Mn-Pd-Sn compound Mn2Pd5Sn (space group Pbam, orthorhombic), (010) slab
functional: r²SCAN
electron work function: 4.7 eV

Hf4CuSi4 (space group C2/m), (20-1) surface
functional: r²SCAN
electron work function: 4.3 eV